Calculated properties

compound, space group, system, method, remark, result
Sr₂CoNbO₆, #225, "point defect Sr_Nb⁰, 40-atom host supercell", PBEsol, "doubtful: the moment doesn't fit the electron count, so bands are partly filled on this k-mesh", theoretical gap between the highest occupied and lowest unoccupied levels 0.000 eV
SnPtS₃Se, #8, "two-dimensional structure, 3L", HISS+SOC, doubtful, electron affinity 4.97 eV
Ga₈Te₃Se₅, #8, "two-dimensional structure, 2L", r²SCAN-L, doubtful, ionization potential (IP) 5.55 eV
MoTlOCl₄, #5, -, PBEsol+SOC, -, net magnetization 0.14 μB/atom
La₄AsTe₇, #115, "point defect Asᵢ⁰, 24-atom host supercell", LDA, doubtful: the cell's symmetry or starting geometry may have kept it from a lower structure, N(E) within ~0.4 eV of EF 0.347 states/eV per atom
CaMgGa₂Al, #119, "(100) surface, thickness t = 6.4 Å", HSE06, -, N(E) within ~0.2 eV of EF 0.485 states/eV per atom
TiPd₄Al₃, #166, "(11-20) surface, thickness t = 8.7 Å", HSE12, doubtful: it includes the strain energy of another functional's geometry, surface energy per unit area 1.46 J m⁻²
Pt₅P₂, #15, -, r²SCAN, -, V/N 15.5 Å³/atom
Fe₂CoAl₄, #139, "point defect Ni_Al, 1 of 16 replaced", MACE-MPA-0 (machine-learned potential), -, substitution energy 1.22 eV
Mg6ZnGa, Amm2, "neutral Zn vacancy, 32-atom cell, from the pure elements", AM05, doubtful: it includes the strain energy of another functional's geometry, formation energy 0.90 eV
Nb₂Rh₃Zn, #123, "(110) surface, thickness t = 4.1 Å", HISS, doubtful, N(E) within ~0.2 eV of EF 0.423 states/eV per atom
Co₃Al₄, #160, "(11-20) surface, thickness t = 6.8 Å", WC, -, net magnetization 0.51 μB/atom
LaPt2AlSi, P4/nmm, "neutral Al-on-Pt antisite (5-fold site), 40-atom cell, from the pure elements", r²SCAN+SOC, -, formation energy 1.90 eV
Hf6Zr2C3N5, Cm, "neutral N vacancy (site 1 of 5), 48-atom cell", HSE06, -, N(E) within ~0.4 eV of EF 0.212 states/eV per atom
Ba₄Ir₂AlGa, #6, -, rMS-RPBEl, -, theoretical E_gap 0.00 eV
CaRuP, #129, "(100) surface, thickness t = 12.1 Å", HSE12, -, theoretical E_gap 0.00 eV